Calculated properties

When thermal ALD of TiSi2 on Si-terminated C49-TiSi2(021) (axes a < c < b) from Ti(CH3)2Cp2, then Si2Cl6, then H2 (doses: 10 Pa for 2 s then 100 Pa for 10 s then 100 Pa for 10 s, with 5 s purges) is calculated with a mean-field microkinetic model on rev-vdW-DF2 (worse than guessing on published processes) (remark: this model missed its lab check; the model has no sink for the precursor's carbon, so any that stays limits growth; no growth of TiSi2, with solid TiC favoured; that may be false, as this functional puts deposition too far uphill), the net growth per cycle (GPC) of Si at 400 °C is 0.00 atoms/nm² and the net growth per cycle (GPC) of Ti at 400 °C is 0.0077 atoms/nm².